K2HgSiSe4 [I-42m, no. 121], uniaxial strain ∥ [001]: +2.4%
functional: DFT (r2SCAN)
energy relative to the unstrained cell: 3.578 meV/atom
uniaxial stress, positive in tension: 1.732 GPa

Cu2AlBSe4 [I-4], +3% uniaxial strain along [001]
functional: DFT (PBEsol)
energy relative to the unstrained cell: 3.777 meV/atom
uniaxial stress, positive in tension: 2.216 GPa

chalcopyrite silver indium telluride, uniaxial strain ∥ [110]: +2.25%
functional: AM05
energy relative to the unstrained cell: 2.124 meV/atom
uniaxial stress, positive in tension: 0.876 GPa

LuCuO2 [P63/mmc], -0.5% biaxial strain in the (10-10) plane
functional: optB88-vdW
energy relative to the unstrained cell: 0.582 meV/atom
mean in-plane stress, positive in tension: -1.286 GPa

3C-aluminum nitride, uniaxial strain ∥ [110]: -2%
functional: optB88-vdW
energy relative to the unstrained cell: 4.458 meV/atom
uniaxial stress, positive in tension: -6.846 GPa

In3Ga2AsSb4 [R3m, no. 160], uniaxial strain ∥ [0001]: -1.5%
functional: DFT-LDA
energy relative to the unstrained cell: 1.790 meV/atom
uniaxial stress, positive in tension: -1.275 GPa

ScSb2Se2S2Br [C2/m], +2% uniaxial strain along [010]
functional: SevenNet-0+D3(BJ) (machine-learned potential)
energy relative to the unstrained cell: 1.548 meV/atom
uniaxial stress, positive in tension: 1.055 GPa

Hf2S [P63/mmc], -1.2% biaxial strain in the (10-10) plane
functional: DFT (r2SCAN)
energy relative to the unstrained cell: 4.332 meV/atom
mean in-plane stress, positive in tension: -3.196 GPa

AgAlSiSe4 [I-4, no. 82], uniaxial strain ∥ [001]: -2%
functional: PET-OMAD-S (machine-learned potential)
energy relative to the unstrained cell: 0.926 meV/atom
uniaxial stress, positive in tension: -0.612 GPa

BaCu2As2 [P4/nmm, no. 129], [001], [100] shear strain component = +3.6%
functional: PET-OMAD-S (machine-learned potential)
energy relative to the unstrained cell: 3.925 meV/atom
shear stress: 1.860 GPa

arsenic triselenide [R-3m, no. 166], biaxially strained by +2.4% in the (0001) plane
functional: optPBE-vdW
energy relative to the unstrained cell: 8.570 meV/atom
mean in-plane stress, positive in tension: 2.298 GPa

CdZn3S4 [Amm2], +1.6% biaxial strain in the (001) plane
functional: DFT (PBEsol)
energy relative to the unstrained cell: 2.482 meV/atom
mean in-plane stress, positive in tension: 1.196 GPa

LiScSn2O6 [R3, no. 146], +2.4% uniaxial deformation along [0001], cell otherwise fixed
functional: PET-OMat-S (machine-learned potential)
energy relative to the unstrained cell: 4.469 meV/atom
uniaxial stress, positive in tension: 4.894 GPa

beta-sodium disulfide, biaxially strained by +3% in the (0001) plane
functional: DFT-LDA
energy relative to the unstrained cell: 8.204 meV/atom
mean in-plane stress, positive in tension: 2.278 GPa

silicon phosphide [P-3m1, no. 164], +2% biaxial strain parallel to (0001), zero out-of-plane strain
functional: rev-vdW-DF2
energy relative to the unstrained cell: 9.923 meV/atom
mean in-plane stress, positive in tension: 3.734 GPa

AsTe2 [C2/m, no. 12], [001], [010] shear strain component = +4.5%
functional: DFT (r2SCAN)
energy relative to the unstrained cell: 1.838 meV/atom
shear stress: 0.360 GPa

aluminum tetraoxycarbide [Cmc2_1, no. 36], +2.25% uniaxial deformation along [001], cell otherwise fixed
functional: CHGNet 0.3.0 (machine-learned potential)
energy relative to the unstrained cell: 3.211 meV/atom
uniaxial stress, positive in tension: 3.484 GPa

ZnHgSeTe [P3m1, no. 156], biaxially strained by +3% in the (001) plane
functional: PET-OMAD-S (machine-learned potential)
energy relative to the unstrained cell: 13.16 meV/atom
mean in-plane stress, positive in tension: 2.351 GPa

CaCdAsH [P63mc], +1% uniaxial strain along [11-20]
functional: MACE-MPA-0 (machine-learned potential)
energy relative to the unstrained cell: 0.430 meV/atom
uniaxial stress, positive in tension: 0.673 GPa

Ta [Im-3m], +2.4% uniaxial strain along [111]
functional: spline MEAM (force field)
energy relative to the unstrained cell: 7.801 meV/atom
uniaxial stress, positive in tension: 5.474 GPa

ZrGeO4 [Cmmm], -2.25% biaxial strain in the (010) plane
functional: mBEEF
energy relative to the unstrained cell: 29.03 meV/atom
mean in-plane stress, positive in tension: -16.44 GPa

MgTe [F-43m], -0.8% biaxial strain in the (001) plane
functional: DFT (r2SCAN)
energy relative to the unstrained cell: 0.507 meV/atom
mean in-plane stress, positive in tension: -0.316 GPa

B3 beryllium telluride, [110], [001] shear strain component = +1.12%
functional: PET-OMAD-S (machine-learned potential)
energy relative to the unstrained cell: 0.397 meV/atom
shear stress: 0.530 GPa

B5P3AsSb [R3m, no. 160], [1-100], [0001] shear strain component = +5.4%
functional: PET-OMat-S (machine-learned potential)
energy relative to the unstrained cell: 12.84 meV/atom
shear stress: 5.413 GPa